DFT results

MnSn6 [Cmcm, no. 63]
functional: MACE-MPA-0 (machine-learned potential)
mean atomic volume: 26 Å³/atom